Simulation summary

Compound; Space group; Theory; Energy separation between the two highest valence bands [eV]
CsNaZrSe3; Cmcm; r²SCAN+rVV10; 0.08
barium hydride bromide (BaHBr); P4/nmm; r²SCAN+rVV10; 0.70
RbNa2GaO3; Cmcm; r²SCAN; 0.00
K2Pt(OH)6; P-3; r²SCAN+rVV10; 0.15
Li4NiPdO6; C2; r²SCAN+U; 0.25
Nb2Co2AlBi; I-42d; r²SCAN; 0.00
Fr3Sn2Br7; I4/mmm; r²SCAN+rVV10; 0.42
CsBaNbS4; P2_1/m; r²SCAN+rVV10; 0.03